Calculated properties

Calculations on Ti hopping between interstitial positions in zircon-type ZrSiO$_4$ (+2 charge state, unpaired electrons: 2) with CCSD(T) embedded in RPA+ (remark: this method missed its lab check) yield an activation energy for migration along [0 0 1] of 0.32 eV. Calculations on F hopping between interstitial positions in hexagonal BN (-1 charge state) with CCSD(T) embedded in RPA+ (remark: this method missed its lab check) yield a migration barrier in the (0 0 1) plane of 0.49 eV. Calculations on Cu hopping between interstitial positions in Si (neutral, unpaired electrons: 1) with hybrid DFT (HSE06) (remark: At the lowest form or the saddle a carrier is only weakly bound, and spreads over much of the supercell) yield a 3D migration barrier of 0.24 eV. With hybrid DFT (HSE06), we obtain for Cl hopping between interstitial positions in ordered zinc-blende InGaAs$_2$ (-1 charge state) (remark: The lowest form's or the saddle's largest moves, in the smaller cell and then in HSE06, add up to over 0.8 Å, so HSE06's value is less sure) a migration barrier in the (0 0 1) plane of 0.51 eV.